crystal  space group  system  theory  remark  result
tetragonal CsLiMnTe2  I-4m2  -  r2SCAN+rVV10  not the ground state  magnetization M 1.00 Bohr magnetons per atom
BaSrCdSb2  Cm  -  DFT (PBEsol)  doubtful  average ε_∞ 12.36; polarization-averaged long-wavelength refractive index 3.515
YTlTe2  C2/m  -  PET-OMAD-S (machine-learned potential)  -  atomic volume 32.9 Å3/atom
rhombohedral In4BPSb4  R3m  -  DFT (r2SCAN)  -  elastic constant C44 23.59 GPa; ν_H 0.293; hardness (Vickers, empirical estimate) 3.736 GPa; polycrystalline P-wave velocity 3.921 km s⁻¹; transverse elastic wave velocity in the polycrystal 2.122 km s⁻¹; θ_D from the mean sound velocity 227.2 K
SnO2  Ima2  -  DFT (PBEsol)  doubtful: it relaxed to a cell whose proportions differ from the given one's by over 8%  lowest optical-branch frequency at the BZ center (negative for an imaginary mode) 48.18 1/cm
cubic WSi  P213  -  DFT (PBEsol)  -  lowest optical-branch frequency at the BZ center (negative for an imaginary mode) 103.1 1/cm
trigonal HfZr2O6  P-31m  -  MACE-MPA-0+D3(BJ) (machine-learned potential)  -  bulk modulus 201 GPa
rhombohedral LiMgH3  R3c  [11-20], [1-100] shear strain component = +0.75%  DFT (r2SCAN)  -  lowest optical-branch frequency at the BZ center (negative for an imaginary mode) 202.7 1/cm; average ε_∞ 3.605; polarization-averaged long-wavelength refractive index 1.899
tetragonal Sr2BaAl  P4mm  -  r2SCAN+SOC  -  atomic volume 45.6 Å3/atom
orthorhombic Au2POF5  Imm2  at the lattice parameters of Ag2POF5  hybrid DFT (HSE06)  -  computed electronic band gap 2.48 eV
hexagonal RbScTe2  P63/mmc  -0.8% (0001) biaxial strain  hybrid DFT (HSE06)  -  computed smallest direct gap 2.222 eV
tetragonal K2SrIn  P4/mmm  -  hybrid DFT (HSE06)  without LO-TO splitting  highest-frequency Γ mode without LO–TO splitting 97 1/cm